{"formula": "ordered TlI1.5Br0.5", "sg": "#123", "xc": "r2SCAN, of the electrons alone, at long wavelengths", "optical anisotropy Δn": 0.983, "index of refraction": 2.500}
{"formula": "AuKSe", "sg": "#67", "xc": "r2SCAN, of the electrons alone, at long wavelengths", "optical anisotropy Δn": 0.727, "index of refraction": 2.134}
{"formula": "CsCuCdS2", "sg": "I-4m2", "xc": "r2SCAN, of the electrons alone", "optical anisotropy Δn": 0.218, "index of refraction": 2.263}
{"formula": "Ta2O3F4", "sg": "Cmcm", "xc": "HSE06, of the electrons alone, at long wavelengths", "optical anisotropy Δn": 0.122, "index of refraction": 1.712}
{"formula": "MoO3", "sg": "#46", "xc": "r2SCAN, of the electrons alone, at long wavelengths", "optical anisotropy Δn": 0.561, "index of refraction": 2.340, "expt.": "MoO3 (Pnma): refractive index = 2.3"}
{"formula": "Rb2NaYB2O6", "sg": "#164", "xc": "HSE06, of the electrons alone, at long wavelengths", "optical anisotropy Δn": 0.092, "index of refraction": 1.657}
{"formula": "La2CI2", "sg": "R-3m", "xc": "r2SCAN, of the electrons alone", "optical anisotropy Δn": 0.672, "index of refraction": 2.807}
{"formula": "ZnNbOCl4", "sg": "Cm", "xc": "r2SCAN, of the electrons alone", "optical anisotropy Δn": 0.388, "index of refraction": 2.042}
{"formula": "BaBr2Cl4", "sg": "#139", "xc": "r2SCAN, of the electrons alone, at long wavelengths", "optical anisotropy Δn": 0.940}
{"formula": "SnNaP", "sg": "#186", "xc": "r2SCAN, of the electrons alone, at long wavelengths", "optical anisotropy Δn": 0.606, "index of refraction": 2.999}
{"formula": "TaLa2LiO6", "sg": "#148", "xc": "HSE06, of the electrons alone, at long wavelengths", "optical anisotropy Δn": 0.075, "index of refraction": 2.061}
{"formula": "Y2O2(CO3)", "sg": "Cmcm", "xc": "HSE06, of the electrons alone, at long wavelengths", "optical anisotropy Δn": 0.107, "index of refraction": 1.818}
{"formula": "KAs4O6Br", "sg": "#191", "xc": "r2SCAN, of the electrons alone", "optical anisotropy Δn": 0.332, "index of refraction": 1.937}
{"formula": "AlNaCs2P2", "sg": "#72", "xc": "r2SCAN, of the electrons alone, at long wavelengths", "optical anisotropy Δn": 0.258}
{"formula": "GaTlTe2", "sg": "#140", "xc": "r2SCAN, of the electrons alone", "optical anisotropy Δn": 0.161, "index of refraction": 3.427}
{"formula": "SrK3B5O10", "sg": "#2", "xc": "r2SCAN, of the electrons alone, at long wavelengths", "optical anisotropy Δn": 0.045, "index of refraction": 1.561}